| Crystal | System | Functional | Remark | Result |
|---|---|---|---|---|
| amorphous InGaZnO$_4$ (a-InGaZnO$_4$) | 24 In atoms, quenched, defect-free, sample ID 4 | HSE06 on r2SCAN geometries | such values missed their lab check, which had only other elements; a learned potential made the glass | mean size of the quadrupole coupling C_Q of ¹¹⁵In (over all) 197 MHz; mean size of the quadrupole coupling C_Q of ¹¹⁵In (over the 12 bonded to 5 O) 224 MHz; mean size of the quadrupole coupling C_Q of ¹¹⁵In (over the 10 bonded to 6 O) 163 MHz |
| amorphous phase of In-Ga-Zn-O with 2:2:1 cation stoichiometry | 28 In atoms, quenched, defect-free, sample ID 4 | r2SCAN | such values missed their lab check, which had only other elements; a learned potential made the glass | mean size of the quadrupole coupling C_Q of ¹¹⁵In (over all) 229 MHz; mean size of the quadrupole coupling C_Q of ¹¹⁵In (over the 14 bonded to 5 O) 221 MHz; mean size of the quadrupole coupling C_Q of ¹¹⁵In (over the 12 bonded to 6 O) 228 MHz |
| amorphous In$_2$O$_3$ (a-In$_2$O$_3$) | 72 In atoms, quenched, defect-free, sample ID 3 | r2SCAN | such values missed their lab check, which had only other elements; a learned potential made the glass | mean size of the quadrupole coupling C_Q of ¹¹⁵In (over all) 197 MHz; mean size of the quadrupole coupling C_Q of ¹¹⁵In (over the 3 bonded to 4 O) 233 MHz; mean size of the quadrupole coupling C_Q of ¹¹⁵In (over the 33 bonded to 5 O) 196 MHz; mean size of the quadrupole coupling C_Q of ¹¹⁵In (over the 36 bonded to 6 O) 196 MHz |
| amorphous phase of In-Ga-Zn-O with 1:2:1 cation stoichiometry | 18 In atoms, quenched, defect-free, sample ID 3 | LAK on r2SCAN geometries | such values missed their lab check, which had only other elements; a learned potential made the glass | mean size of the quadrupole coupling C_Q of ¹¹⁵In (over all) 218 MHz; mean size of the quadrupole coupling C_Q of ¹¹⁵In (over the 7 bonded to 5 O) 216 MHz; mean size of the quadrupole coupling C_Q of ¹¹⁵In (over the 11 bonded to 6 O) 220 MHz |